Compound & Functional & C–O distance in the transition state, breaking bond [angstrom] & Rigid-slab imaginary frequency at the first-order saddle point, given as a positive number [cm-1] & net atomic Bader charges summed over the adsorbate in the transition state [e] & ΔZPE‡ (forward) [eV] \\
\hline
scission of surface-bound CHOH into surface-bound CH and OH on Mo(110) & rev-vdW-DF2 & 1.76 & 445 & -0.96 & -0.05 \\